## Sn₈Ge₂S₉Se (No. 1), neutral vacancy on the sulfur sublattice (site 9 of 9), 40-atom host supercell
LDA results
computed ε(lowest unoccupied) − ε(highest occupied): 0.000 eV

## Mn₃Al₉Si (No. 194), gallium incorporated on the aluminum sublattice (13-fold site), substituted fraction x = 1/18
HSE06 results
remark: doubtful: the moment doesn't fit the electron count, so bands are partly filled on this k-mesh
computed ε(lowest unoccupied) − ε(highest occupied): 0.000 eV
total spin magnetic moment of the cell: 11.25 μ_B
maximum local spin moment: 2.531 μ_B